With r²SCAN, we obtain for orthorhombic Sn₄Cd₅PbSe₂Te₈ [Amm2] (remark: doubtful: the cell and its end members may not have kept one structure) a ΔE_mix vs. I4/mmm Sn₂Pb₃SeTe₄ and I4/mmm Sn₂Cd₃SeTe₄ of 7.323 meV per atom.